Compound & Space group & System & Theory & Result \\
\hline
Nb6V4O11 & P-3m1 & - & r2SCAN+U & bulk modulus 209 GPa \\
Y4CON2 & R-3m & - & PBEsol & energy of formation -1.79 eV per atom \\
ZnTiWO6 & P2_1 & - & r2SCAN & bulk modulus 86 GPa \\
BaRh3AgP12 & R-3 & - & a learned potential, on a structure that the potential relaxed and DFT didn't & volume by a learned potential, on a structure that it relaxed and DFT didn't 16.17 Å³ per atom; formation energy by a learned potential, on a structure that it relaxed and DFT didn't -0.521 eV per atom; energy above rivals by a learned potential, on a structure that it relaxed and DFT didn't 128 meV per atom \\
Ca8Mg2NiPt & P-4m2 & - & r2SCAN & net moment 0.00 μB per atom \\
Hf2ZrB4C & R-3m & - & r2SCAN & bulk modulus 245 GPa \\
LiNi2Al4 & R-3m & wavelength: 800, thickness: 10 & PBEsol & least plasma energy over polarisations 7.02 eV; ratio of the second-greatest to the greatest of the three principal plasma energies 1; width of the clear window above the lowest plasmon 0.00 eV; reflectance at 800 nm 85 %; plasmonic quality −ε1/ε2 at 800 nm 3.02; lightness L* 67 \\
PbHf3O8 & P2 & - & HSE06 & volume 12.6 Å³ per atom \\
HgMo3Se6 & P-3m1 & - & HSE06 with spin-orbit coupling & excess of the least direct gap over the band gap by HSE06 with spin-orbit coupling 0.20 eV; narrowing of HSE06's band gap by spin-orbit coupling 0.00 eV \\
LiVS2 & P6_3/mmc & - & r2SCAN & largest atomic moment 1.19 μB; magnetisation 0.00 T; lead of parallel spins over the best other order -70 meV per magnetic atom \\
CdPtTe2Cl2 & P-3m1 & - & r2SCAN+rVV10 & energy of formation -0.90 eV per atom \\
RbSn3Sb3 & Cmc2_1 & - & strained cells' levels (r2SCAN, without spin-orbit coupling) & electrons' deformation potential 1.8 eV \\